Calculated properties

NbMo$_{3}$Se$_{5}$Te$_{3}$ [P3m1]
functional: rev-vdW-DF2
cell length a: 3.424 Å
unit cell dimension c: 26.67 Å

Mg$_{2}$CdZnO$_{4}$ [Pm]
functional: DFT (r2SCAN)
remark: doubtful
direction-averaged hole mass m$_{h}$ (harmonic mean): 1.230 m_e